Computed values

| Crystal | Space group | Functional | Result | lab value |
|---|---|---|---|---|
| Cd2GeO4 | R-3 | r²SCAN | volumetric mass density 5.76 g/cm³; energy relative to competing phases 63 meV atom⁻¹; cohesive energy Ec 3.99 eV/atom | Cd2GeO4 (olivine, Pnma): density = 6.4 g/cm³ (direct density measurement) |
| Y2N | #166 | rev-vdW-DF2 | volumetric mass density 5.15 g/cm³; energy relative to competing phases 61 meV atom⁻¹; density of states at the Fermi level 0.71 per eV per atom | - |